Simulation summary

Calculations on ordered BiGa<sub>0.5</sub>Al<sub>0.5</sub>O<sub>3</sub> in P-6m2 with PBE0@PBE yield a calculated energy band gap of 3.17 eV.

With PBE, we obtain for Co<sub>3</sub>Ni<sub>2</sub>Si<sub>10</sub> in Immm (+2.4% strain along [100], no Poisson relaxation) a density of states N(E) averaged over approximately E<sub>F</sub> ± 0.4 eV of 0.236 states/eV per atom, a strain energy per atom of 6.464 meV/atom and a σ (uniaxial, tension positive) of 6.501 GPa.

Calculations on cubic double perovskite MgSr<sub>2</sub>TeO<sub>6</sub> with HSE06 yield a calculated energy band gap of 4.49 eV.

Calculations on Ba<sub>2</sub>SrTi<sub>3</sub>O<sub>9</sub> in P4mm (+1.6% (001) biaxial strain) with PET-OMat-S+D3(BJ) (machine-learned potential) yield a V/N of 12.9 Å³/atom.

Calculations on ZnSnO<sub>2</sub> in P4mm with PBE+D3(BJ) (remark: without LO-TO splitting) yield a highest Γ-point phonon frequency of 518 cm⁻¹.

Calculations on K4CrPtF12 in R-3m with PET-OMat-S (machine-learned potential) yield a V/N of 16.7 Å³/atom.

With PET-OMat-S (machine-learned potential), we obtain for Mn<sub>2</sub>FeNi<sub>5</sub> in Pmmm a minimum optical phonon frequency ω<sub>min</sub> at the Γ point (imaginary modes negative) of 145.3 cm⁻¹.

With PBEsol, we obtain for GaAl2P3 in Imm2 a V/N of 20.4 Å³/atom.